Compound & System & Theory & Remark & Outward translational energy of desorbed CuBr (estimated, 5.127 eV recoil) [eV] & Outward translational energy of desorbed CuBr (estimated, 7.073 eV recoil) [eV] \\
\hline
surface obtained by adding 4.6 Br atoms per nm² to bare Cu(111) & recoil ejection of CuBr from the surface, kick along the outward normal to the group CuBr as a whole with ligands that it shared with its neighbours, which has 9 Cu-Cu and 2 Br-Cu bonds to the surface and whose Cu lies 2.02 Å below the highest atom, 0.66 nm² cell at 0 K & r²SCAN molecular dynamics & not checked against measurements & 0.03 & 2.14 \\